Simulation summary

Calculations on MnRuP2 (space group P21/m) with PBEsol yield a ΔE_f of -0.7 eV/atom.
Calculations on the (110) surface plane of rock salt titanium(IV) carbide (space group Fm-3m) (slab thickness = 7.7 Å) with MACE-MPA-0 (machine-learned potential) yield a surface formation energy of 3.5 J m⁻². As measured, TiC (Fm-3m) has a mean surface energy of 1.19 J/m² (face).